First-principles data

NbCo5 (F-43m)
functional: r2SCAN
real part of the dielectric constant at a wavelength of 633 nm: -2.3
dielectric loss factor ε″ at 633 nm wavelength: 23

Sr₂Pt₃CuGa₄ (P4̄m2)
functional: r2SCAN
ρλ along the worst axis: 30.0 ×10⁻¹⁶ Ω m²